Formula & Space group & Theory & Result \\
\hline
MgFe3Rh4 & R-3m & r2SCAN & iron 3d density of states at the Fermi energy per eV per iron atom 0.49; rhodium 4d density of states at the Fermi energy per eV per rhodium atom 0.13 \\
InZrTe2 & P-3m1 & r2SCAN+rVV10 & indium 5s density of states at the Fermi energy per eV per indium atom 0.044; indium 5p density of states at the Fermi energy per eV per indium atom 0.29; zirconium 4d density of states at the Fermi energy per eV per zirconium atom 1.01; tellurium 5s density of states at the Fermi energy per eV per tellurium atom 0.011; tellurium 5p density of states at the Fermi energy per eV per tellurium atom 0.087 \\
Gd2YNiPt2Sn3 & Amm2 & r2SCAN & tin 5p density of states at the Fermi energy per eV per tin atom 0.16 \\
Ca2LaGaO & P4/mmm & r2SCAN & calcium 3d density of states at the Fermi energy per eV per calcium atom 0.18; lanthanum 5d density of states at the Fermi energy per eV per lanthanum atom 0.29; lanthanum 4f density of states at the Fermi energy per eV per lanthanum atom 0.023; gallium 4s density of states at the Fermi energy per eV per gallium atom 0.001; gallium 4p density of states at the Fermi energy per eV per gallium atom 0.095; oxygen 2p density of states at the Fermi energy per eV per oxygen atom 0.002 \\